Computed values

At the CCSD(T)//ωB97X-D3(BJ) level, gaseous AlMeF2 (name: difluoro(methyl)aluminium) shows an IE_v of 11.99 eV and an IE_ad of 10.74 eV.